DFT results

Crystal; Symmetry; Case; Method; Result
ditantalum nitride; P-31m; vanadium dopant on a tantalum site; DFT (r2SCAN); "magnetic moment of V 0.64 μB; relaxation volume -3.6 Å³; shortest V-N distance 2.08 Å"
TiAlN2; I41/amd; vanadium dopant on an aluminum site, ordered alloy; RPBE on r2SCAN geometries; magnetic moment of V 0 μB